DFT results

We ran PBE on trigonal TiCrSe₂ (titanium chromium selenide) [P-3m1, #164] (cell parameters taken from TiCrS₂) and found that its ⟨vF⟩ is 3.196 10⁵ m/s, its near-EF spin polarization is -12.98 % and its maximum spin magnetic moment on a single atom is 2.588 μB.
When hexagonal PbSnP₂ (lead tin phosphide) [P-6m2, #187] is calculated with LDA, the ⟨vF⟩ is 6.981 10⁵ m/s.
We ran revPBE on cubic intermetallic Pt₃Au [Pm-3m, #221] (remark: doubtful) and found that its ⟨vF⟩ is 3.423 10⁵ m/s.
When rhombohedral LiErSe₂ (lithium erbium selenide) [R-3m, #166] (+2.4% equibiaxial strain in (0001), other strain components zero) is calculated with PBE, the ⟨vF⟩ is 0.883 10⁵ m/s, the maximum spin magnetic moment on a single atom is 2.704 μB, the total energy per atom referenced to zero strain is 7.677 meV per atom and the mean in-plane stress σ∥ (positive = tensile) is 2.257 GPa.
We ran r2SCAN on tetragonal CaTe₃ (calcium telluride) [P4/mmm, #123] and found that its ⟨vF⟩ is 16.18 10⁵ m/s.
When hexagonal close-packed lithium is calculated with r2SCAN (remark: doubtful), the ⟨vF⟩ is 8.702 10⁵ m/s.
When L10 NiCu [P4/mmm, #123] is calculated with rSCAN, the ⟨vF⟩ is 3.279 10⁵ m/s.
When L12 Ni3Ge [Pm-3m] is calculated with PBEsol, the ⟨vF⟩ is 1.627 10⁵ m/s, the unscreened plasma energy averaged over polarisation directions is 1.776 eV and the mean ρ0 × λ over crystal directions is 25.48 10⁻¹⁶ Ω m².
When tetragonal intermetallic RuPt₂Ni [P4/mmm, #123] (uniaxial [110] strain of -1.2%) is calculated with SCAN (remark: doubtful), the ⟨vF⟩ is 3.036 10⁵ m/s.
When cubic intermetallic ScRh [Pm-3m, #221] (cell parameters taken from YRh) is calculated with PBEsol (remark: doubtful), the ⟨vF⟩ is 4.491 10⁵ m/s.
We ran AM05+SOC on hcp iridium [P6₃/mmc, #194] (biaxial ε∥ = -1%, (0001) plane) (remark: doubtful) and found that its ⟨vF⟩ is 5.020 10⁵ m/s.
We ran PBEsol on tetragonal intermetallic CuAu [P4/mmm, #123] (cell parameters taken from CuIn) (remark: doubtful) and found that its ⟨vF⟩ is 8.923 10⁵ m/s.